| formula | case | functional | remark | result |
|---|---|---|---|---|
| reaction Mo(cyclo[CCHCHCHCH])(Cp)* → Mo(Cp)* + cyclo[CCHCHCHCH]* on Mo(110) | - | r2SCAN+rVV10//rev-vdW-DF2 | the same calculation in rev-vdW-DF2 missed its lab check | activation barrier from the adsorbed reactant 0.94 eV |
| bare Ru(0001) surface | tricarbonyl(2,3-dimethylbutadiene)ruthenium adsorbed on a full inhibitor layer of bis(dimethylamino)dimethylsilane (bound by SiMe2(NMe2)2 → SiC6H17N2* + ½ H2; 1.9 per nm²), less one molecule per cell,, surface cell area 1.57 nm², p = 10 Pa | transition-state theory on optB88-vdW//r2SCAN+rVV10 | not checked against measurements; with estimated vibrations | log10 of the equilibrium fractional coverage by the intact molecule, ignoring reactions (250 °C) 0.0 |
| CH3OH adsorbed on the Ir(111) surface precovered with 11.6 × 10^14 F atoms/cm² | supercell area of 1.03 nm² | rev-vdW-DF2 | - | net Bader charge on the adsorbate 0.28 e; work function change on adsorption -0.96 eV; highest harmonic wavenumber of the adsorbate 3049 cm-1 |
| gas-phase dissociative ionization e⁻ + GaH(NMe3) → GaH⁺ + NMe3 + 2 e⁻ | - | CCSD(T)//ωB97X-D3(BJ) | not checked against measurements | thermochemical threshold energy at 0 K 9.11 eV |
| product complex of the gas-phase ligand exchange Mo(CH2CHCH2)Cp(CO)2 + BH3 → MoHCp(CO)2 + BH2CH2CHCH2 | in the singlet electronic state | PBE0-D3(BJ)//ωB97X-D3(BJ) | not checked against measurements | enthalpy at 298 K relative to the separated reactants -84.3 kJ/mol |
| InGaZnO4 in a low-density amorphous state at 5.24 g/cm³ | Ga atom (neighbours O at 1.81, 1.84 and 1.87 Å; H at 1.62 Å; nearest metal Zn at 3.13 Å; 1.6 Å from the defect) at an O vacancy holding one H (charge +1; as H on metal; the missing O was bonded to 1 In, 1 Ga and 1 Zn; nearest metals Ga at 1.6 Å, Zn at 2.1 Å, In at 2.5 Å, Zn at 3.0 Å and In at 3.6 Å) | r2SCAN ΔSCF | not checked against measurements; a learned potential made the glass; without the cell's charged background, about 0.2 eV higher per unit of positive charge | core-level Ga 2p binding-energy shift (relative to its element's mean in the defect-free film) 0.35 eV |
| monoclinic HfO2 | interstitial molybdenum, net magnetization 0 μB (q = +6), 1 μB (q = +5) | HISS | an unsure charge correction; such values missed their lab check | emission width at 0 K (electron capture at charge +6) 0.53 eV |
| first intermediate in the aqueous cleavage of the Si-O bond of Si(OH)3-OH by NH3 | 3 further explicit waters, etchant at 1 mol/L, associative path; at this point: adduct | ωB97M-V/SMD//B3LYP-D4 | - | Si-O Wiberg bond order (bond to the leaving group) 0.59; intrinsic atomic orbital charge on the central Si 1.86 e; intrinsic atomic orbital charge on the leaving O -0.90 e; Si-N Wiberg bond order (new bond) 0.40 |